Formula, Method, Remark, Reaction energy (each species adsorbed separately) [eV]
reaction Ru(C2H5)Cp(CO)2* + O* → Ru(CH3CH)Cp(CO)2* + OH* on Ru(0001), RPBE//rev-vdW-DF2, this method puts whole depositions too far uphill, 0.30